Simulation summary

At the LAK level, Mo1 Re1 S2 Te2 in Pmn2₁, No. 31 shows a D(E) averaged from about 0.4 eV below to about 0.4 eV above EF of 0.253 states/eV per atom.